α-Al2O3 in R-3c, Au_Al defect, total magnetization (μB): 1 for q = +1, 2 for q = 0 by DD-r²SCAN (remark: such values missed their lab check) → PL FWHM (0 K, electron capture, initial charge +1) 0.80 eV, emission linewidth at 0 K for hole capture by the 0 charge state 0.70 eV
hexagonal GaN, Mg_Ga-V_N complex, total magnetization (μB): 1 for q = +1, 0 for q = 0 by HSE06 hybrid DFT (remark: one charge is never the lowest (negative U); such values missed their lab check) → PL FWHM (0 K, electron capture, initial charge +1) 0.42 eV
diamond cubic Si, Sn_Si-Te_Si complex, total magnetization (μB): 1 for q = +1, 0 for q = 0 by HSE06 hybrid DFT (remark: depends on the cell's size; such values missed their lab check) → PL FWHM (0 K, electron capture, initial charge +1) 0.04 eV, emission linewidth at 0 K for hole capture by the 0 charge state 0.05 eV
cubic BAs in F-43m, Mn on B's site, net spin 4 μB at charge 0 and 5 μB at charge -1 by r2SCAN meta-GGA (remark: such values missed their lab check) → PL FWHM (0 K, electron capture, initial charge 0) 0.10 eV, emission linewidth at 0 K for hole capture by the -1 charge state 0.07 eV
β-Si3N4 in P63/m, Mg on Si's site next to Si on N's site, on the N site with 3 Si neighbours at a mean 1.73 Å, net spin 1 μB at charge 0 and 0 μB at charge -1, in a metastable form at charge 0 by HISS (remark: it has rearranged away from the named sites; such values missed their lab check) → PL FWHM (0 K, electron capture, initial charge 0) 0.53 eV, emission linewidth at 0 K for hole capture by the -1 charge state 0.54 eV
m-HfO2, Ti_Hf-H_i complex, net spin moment: 0 μB for charge +1, 1 μB for charge 0, metastable defect configuration for charge +1 by HISS (remark: such values missed their lab check) → PL FWHM (0 K, electron capture, initial charge +1) 0.62 eV
diamond (C), Pd_C defect, total magnetization (μB): 2 for q = 0, 3 for q = -1 by DD-r²SCAN (remark: the spin is unsure; such values missed their lab check) → PL FWHM (0 K, electron capture, initial charge 0) 0.20 eV, emission linewidth at 0 K for hole capture by the -1 charge state 0.22 eV
3C-SiC in F-43m, Cl on C's site, net spin 0 μB at charge +3 and 1 μB at charge +2 by r2SCAN meta-GGA (remark: such values missed their lab check) → PL FWHM (0 K, electron capture, initial charge +3) 0.27 eV, emission linewidth at 0 K for hole capture by the +2 charge state 0.28 eV
zincblende ZnS in F-43m, V_Zn defect, total magnetization (μB): 1 for q = -1, 0 for q = -2 by r2SCAN meta-GGA (remark: one charge is never the lowest (negative U); less sure for a partly filled level; such values missed their lab check) → PL FWHM (0 K, electron capture, initial charge -1) 0.17 eV, emission linewidth at 0 K for hole capture by the -2 charge state 0.16 eV
hexagonal La2O3, Bi_La defect, total magnetization (μB): 1 for q = -1, 0 for q = -2 by HISS (remark: one charge is never the lowest (negative U); the same atoms are lower as another defect; the host also self-traps holes; such values missed their lab check) → emission linewidth at 0 K for hole capture by the -2 charge state 0.44 eV
zircon-type ZrSiO4, N_O defect, net spin moment: 1 μB for charge +2, 0 μB for charge +1, metastable defect configuration for charge +2 by DD-r²SCAN (remark: one charge is never the lowest (negative U); the same atoms are lower as another defect; such values missed their lab check) → PL FWHM (0 K, electron capture, initial charge +2) 0.68 eV
zircon-type HfSiO4, substitutional vanadium on the hafnium site, total magnetization (μB): 0 for q = +1, 1 for q = 0 by DD-r²SCAN (remark: such values missed their lab check) → PL FWHM (0 K, electron capture, initial charge +1) 0.56 eV